Calculations on cubic spinel ZnGa2O4 with hybrid DFT (HSE06) yield a least vertical distance from the electrons' band to the next, near its edge, in HSE06, up to 5 eV of 3.56 eV.